Crystal	Symmetry	Method	Density [g cm⁻³]	Average nearest-neighbor distance [angstrom]	Lattice constant a [angstrom]	Mean bond length at the Cr site for 8-fold coordination [angstrom]
Cr₂RhCo	Fm-3m, #225	GGA-PBEsol	9.030	2.513	5.804	2.513